Simulation summary

Compound; Space group; System; Method; Remark; Result
In-Zn-O in the amorphous phase (In:Zn at. ratio 1:5); -; "O atom (bonded to 4 Zn; 3.27 Å from the defect) at an O vacancy (charge 0; the missing O was bonded to 4 Zn; nearest metals Zn at 1.7 Å, Zn at 1.8 Å, Zn at 1.9 Å, Zn at 2.1 Å and Zn at 3.2 Å)"; DFT (r2SCAN); "not checked against measurements; a learned potential made the glass; it may ionize in a larger cell; with the core hole its sign may differ"; "initial-state chemical shift of the O 1s binding energy from its mean in the defect-free film 0.06 eV; initial-state contribution to the O 1s binding energy shift, referenced to the same atom with no defect present 0.09 eV"
glassy Y2Si2O7; -; reaction Y-O + NH3 → Y-NH2 + H-O of one molecule with one Y-O bond, one Y–O bond (2.39 Å, chosen for a low saddle-point energy), Y under attack 8-fold coordinated by O, leaving O shared by 1 Si and 2 Y at 92° and 112° to the bond; transition-state theory on r²SCAN+rVV10; "not checked against measurements; a learned potential made the glass; other bonds change too; no tunnelling or back reaction"; "lg A at 25 °C (prefactor A in s⁻¹, incl. ZPVE contribution) 14.9; lg A at 400 °C (prefactor A in s⁻¹, incl. ZPVE contribution) 13.7; lg A at 900 °C (prefactor A in s⁻¹, incl. ZPVE contribution) 13.3"
distorted form of the adsorbate-free c-TaN(100) surface; -; S atom (bonded to H and C, and to Ta of the surface) of intact adsorbed MeSH, at a coverage of 0.65/nm²; PBEsol ΔSCF on r²SCAN+rVV10 geometries; "not checked against measurements; the thin slab distorts; the surface is metastable, as it has a lower form; the slab is probably too thin, so it may be 0.4 eV off"; core-level S 2p3/2 binding-energy shift (relative to S bonded to H and C in gaseous MeSH, after adding the adsorbate-free surface's work function) -1.68 eV
SiH3N(CH3)2 on Mo3Si(110) with Si termination and an O precoverage of 16.3 per nm²; -; A = 1.35 nm²; r²SCAN+rVV10//rev-vdW-DF2; "the same calculation in rev-vdW-DF2 missed its lab check on clean surfaces; the surface itself rearranges; the layer rearranges into a lower form than its reference; it may split as it lands; the search may have missed a lower arrangement of the layer; may include a further rebuilding of the surface; it binds differently on the clean surface"; change in adsorbate binding energy from the clean surface (positive = weakened, negative = strengthened) 0.05 eV
β-Ga2O3; C2/m; Al on Ga's site next to Fe on Ga's site, charge 0, spin 5/2, on the Ga site with 6 O at a mean 2.00 Å and the Ga site with 6 O at a mean 2.00 Å, about C1 symmetry, nucleus: O with 2 Ga at 1.83 to 1.95 Å and 1 Fe at 1.96 Å, 1.96 Å from the atom with the most spin; hybrid DFT (HSE06); -; "isotropic ¹⁷O hyperfine constant A_iso -13.2 MHz; electron–nuclear dipolar coupling constant T for ¹⁷O (A∥ = A_iso + 2T) -2.55 MHz; ¹⁷O quadrupolar coupling constant CQ 4.42 MHz; η_EFG 0.65; Voronoi atomic spin population ρ 0.135 electrons; s contribution to the site's PAW-sphere spin magnetisation 0.008 electrons"
reaction (Cp)* → cyclo[CCHCHCHCH]* + H* on Sc/Si-terminated ScSi(010) (axes c < a < b); -; -; RPBE//rev-vdW-DF2; -; forward activation barrier from the adsorbed reactant 1.72 eV
clean wurtzite ZnO(10-10); -; "C atom (in C2H3O2; bonded to 2 O and C) of reacted acetic acid (split into C2H3O2 (on Zn) and H (on O)), at a coverage of 0.75/nm²"; HSE06 ΔSCF on r²SCAN+rVV10 geometries; "other products may be lower; less sure, as electrons probably drifted into a level that the hole pulls down"; C 1s binding energy (referenced to the vacuum level of the adsorbate-free surface, calibrated to one measured line) 293.94 eV
gas-phase dissociative ionization e⁻ + TiF(NMe2) → TiF + NMe2⁺ (rearranged) + 2 e⁻; -; -; PBE0-D3(BJ)//ωB97X-D3(BJ); not checked against measurements; 0 K thermochemical threshold energy 9.31 eV
tantalum nitride Ta4N5; I4/m, tetragonal; substitutional calcium on the tantalum site; RPBE on r²SCAN geometries; not checked against measurements; heat of solution of calcium (references: bulk Ca and bulk Ta) 0.71 eV
amorphous multicomponent oxide with In, Ga and Zn cations in a mole ratio of 3:1:2; -; "Zn atom (bonded to 4 O; 3.01 Å from the defect) at two interstitial H from a split H2 (charge 0; as one H on metal and a hydroxyl; the metals nearest to either H are Zn at 1.6 Å, Zn at 1.9 Å, Ga at 2.3 Å, Zn at 2.5 Å and In at 2.7 Å)"; HSE06 on r²SCAN geometries; "such values missed their lab check; a learned potential made the glass; includes a lasting rearrangement of the glass"; ⁶⁷Zn NMR quadrupolar coupling parameter C_Q -25.4 MHz
corundum (Al2O3); -; copper at an interstitial site, spin magnetic moments of 1 and 0 μB in charge states 0 and -1, respectively, metastable in charge state 0; HISS; "one charge is never the lowest (negative U); such values missed their lab check"; "relaxation energy in charge state 0, from the equilibrium geometry of charge state -1 2.48 eV; relaxation energy in charge state -1, from the equilibrium geometry of charge state 0 2.27 eV"
elementary step Si2H6(ads) → SiH3SiH2(ads) + H(ads) on NiSi(111) terminated by both Ni and Si, at a 1-dimethylamino-2-propoxide precoverage of 1.9 nm⁻²; -; 1.54 nm² cell, dmap: 1-dimethylamino-2-propoxide; optB88-vdW//rev-vdW-DF2; "the same calculation in rev-vdW-DF2 missed its lab check on clean surfaces' barriers; the layer rearranges into a lower form than its reference; the layer has a lower arrangement that the search missed; the surface itself rearranges"; reverse activation barrier from the separately adsorbed products 1.31 eV